Formula & Space group & Theory & Formation energy per atom [eV atom⁻¹] \\
\hline
ordered Cs$_{1.5}$K$_{0.5}$Pb$_{2}$O$_{3}$ & R3 & r2SCAN meta-GGA & -1.39 \\
Sb$_{2}$SiO$_{5}$ & Cmc2$_{1}$ & MACE-MPA-0 (machine-learned potential) & -1.99 \\
Ti$_{2}$MoAl & P4/mmm & MS1 & -0.35 \\
Ta$_{2}$WRu & Fm$\bar{3}$m & SevenNet-0 (machine-learned potential) & -0.30 \\